Calculated properties

CaLiSi₂ [Pnma] by DFT-r2SCAN → elastic constant C11 71.9 GPa, elastic constant C12 21.1 GPa, elastic constant C13 29.2 GPa, elastic constant C22 166 GPa, elastic constant C23 23.8 GPa, elastic constant C33 89.8 GPa
Ge(SO3)2 [P21/c] by DFT-r2SCAN → elastic constant C46 8.3 GPa